Computed values

At the PBEsol (partly with r²SCAN force constants) + T-matrix and Boltzmann transport level, substitutional gold on the indium site (AuIn) in indium(III) phosphide (charge state -2, free-carrier scattering neglected, defect concentration 1 × 10²⁰ cm⁻³) (remark: the same calculation in r2SCAN missed its lab check on dopants that give free carriers) shows a mean phonon-defect scattering rate τ⁻¹ at 0.5 THz from the mass perturbation V_M alone of 0.034 ns⁻¹, a mean phonon-defect scattering rate τ⁻¹ at 1 THz from the mass perturbation V_M alone of 1.2 ns⁻¹, a mean phonon-defect scattering rate τ⁻¹ at 1.5 THz from the mass perturbation V_M alone of 33 ns⁻¹, a mean phonon-defect scattering rate τ⁻¹ at 2 THz from the mass perturbation V_M alone of 15 ns⁻¹ and a mean phonon-defect scattering rate τ⁻¹ at 3 THz from the mass perturbation V_M alone of 2.1 ns⁻¹. At the optB88-vdW//rev-vdW-DF2 level, SiFN(CH₃)₂/NiSi₂(111) (Si-terminated) (remark: the same calculation in rev-vdW-DF2 missed its lab check) shows an E_form relative to CH₄, NH₃, SiH₄, HF and H₂ gases of -0.59 eV.